DFT results

1. low-density non-crystalline InGaZnO4 (mass density 5.24 g/cm³), Ga atom (bonded to 4 O at 1.80 to 1.91 Å), undefected host, quenched structure no. 4: HSE06 on r²SCAN geometries (remark: such values missed their lab check; a learned potential made the glass) quadrupole interaction constant C_Q of the ⁷¹Ga nucleus 18.8 MHz